DFT results

Calculations on ScC in Pnma with r2SCAN yield a shear modulus of elasticity of 103 GPa, a Young's modulus E of 254 GPa, a Poisson's ratio (μ) of 0.24, a ρ_calc of 3.81 g/cc, a bulk modulus −V(∂P/∂V) of 161 GPa and a universal elastic anisotropy index of 0.12. In the lab, ScC (Fm-3m) shows a density of 3.59 g/cm³. Calculations on MnNb3Se6 in P6322, No. 182 with r2SCAN yield a shear modulus of elasticity of 44.5 GPa, a Young's modulus E of 109 GPa, a Poisson's ratio (μ) of 0.22, a ρ_calc of 6.37 g/cc, a bulk modulus −V(∂P/∂V) of 61.8 GPa and a universal elastic anisotropy index of 0.47. With r2SCAN, we obtain for ZrRhIrGa in I-4m2 a shear modulus of elasticity of 81.9 GPa, a Young's modulus E of 218 GPa, a Poisson's ratio (μ) of 0.33, a ρ_calc of 12.1 g/cc, a bulk modulus −V(∂P/∂V) of 211 GPa and a universal elastic anisotropy index of 0.76. With r2SCAN, we obtain for Ag5Au4Ge in P4/mmm, No. 123 a shear modulus of elasticity of 13.0 GPa, a Young's modulus E of 37.5 GPa, a Poisson's ratio (μ) of 0.45, a ρ_calc of 13.3 g/cc, a bulk modulus −V(∂P/∂V) of 116 GPa and a universal elastic anisotropy index of 2.6. With r2SCAN+rVV10, we obtain for Y2GeBr2 in R-3m a shear modulus of elasticity of 18.1 GPa, a Young's modulus E of 45.1 GPa, a Poisson's ratio (μ) of 0.25, a ρ_calc of 4.75 g/cc, a bulk modulus −V(∂P/∂V) of 26.2 GPa and a universal elastic anisotropy index of 2.3. With r2SCAN, we obtain for TaV3Mo4 in Pmmm, No. 47 a shear modulus of elasticity of 68.8 GPa, a Young's modulus E of 188 GPa, a Poisson's ratio (μ) of 0.37, a ρ_calc of 9.98 g/cc, a bulk modulus −V(∂P/∂V) of 236 GPa and a universal elastic anisotropy index of 1.0. With r2SCAN+rVV10, we obtain for C3H3CuN2 in P21/c, No. 14 a shear modulus of elasticity of 3.8 GPa, a Young's modulus E of 10.4 GPa, a Poisson's ratio (μ) of 0.39, a ρ_calc of 1.96 g/cc, a bulk modulus −V(∂P/∂V) of 12.3 GPa and a universal elastic anisotropy index of 14. With r2SCAN, we obtain for ZrPd7 in I4/mmm, No. 139 a shear modulus of elasticity of 67.5 GPa, a Young's modulus E of 180 GPa, a Poisson's ratio (μ) of 0.33, a ρ_calc of 11.2 g/cc, a bulk modulus −V(∂P/∂V) of 180 GPa and a universal elastic anisotropy index of 0.80. With r2SCAN, we obtain for Sc6Bi2SbSe3 in C2/m, No. 12 a shear modulus of elasticity of 45.3 GPa, a Young's modulus E of 113 GPa, a Poisson's ratio (μ) of 0.25, a ρ_calc of 6.21 g/cc, a bulk modulus −V(∂P/∂V) of 74.1 GPa and a universal elastic anisotropy index of 0.72. Calculations on Rh2NbAl in P4/mmm, No. 123 with r2SCAN yield a shear modulus of elasticity of 114 GPa, a Young's modulus E of 293 GPa, a Poisson's ratio (μ) of 0.29, a ρ_calc of 9.37 g/cc, a bulk modulus −V(∂P/∂V) of 228 GPa and a universal elastic anisotropy index of 0.20. Calculations on Pt7InSi2 in I4/mmm, No. 139 with r2SCAN yield a shear modulus of elasticity of 69.4 GPa, a Young's modulus E of 189 GPa, a Poisson's ratio (μ) of 0.36, a ρ_calc of 16.2 g/cc, a bulk modulus −V(∂P/∂V) of 223 GPa and a universal elastic anisotropy index of 0.66. With r2SCAN, we obtain for Y2RhPt in Amm2 a shear modulus of elasticity of 32.7 GPa, a Young's modulus E of 88.9 GPa, a Poisson's ratio (μ) of 0.36, a ρ_calc of 9.14 g/cc, a bulk modulus −V(∂P/∂V) of 105 GPa and a universal elastic anisotropy index of 1.2.